Simulation summary

Calculations on Li3SrAlO4 (P1) with r2SCAN+rVV10 yield a theoretical density of 3.42 g/cm³, a signed distance to the hull of all other phases (positive above) of 21 meV atom⁻¹ and a cohesive energy of the solid of 5.11 eV/atom.

With DFT (PBE), we obtain for As4BaCsNi4 (P4/mmm) a theoretical density of 6.09 g/cm³, a signed distance to the hull of all other phases (positive above) of 14 meV atom⁻¹, a cohesive energy of the solid of 3.87 eV/atom and a total density of states (TDOS) at EF of 0.83 per eV per atom.